Simulation summary

4H-SiC (P63mc), Ir on Si's site, 4H polytype, hexagonal (h) Si site, charge +1, no free-carrier scattering, averaged over directions by HSE06 (partly with r2SCAN force constants) + T-matrix and Boltzmann transport (remark: the same calculation in r2SCAN missed its lab check on dopants that give free carriers; the defect's scattering is probably a little low; rough, as it's largely extrapolated to long waves; from a small supercell, whose images affect the defect strongly) => lattice thermal conductivity at 300 K (1e21 defects/cm³) 39.8 W/(m K)